Computed values

zirconium tin platinum selenide ZrSn₂PtSe₈ (C2/m) by WC → volume 25.8 Å³ per atom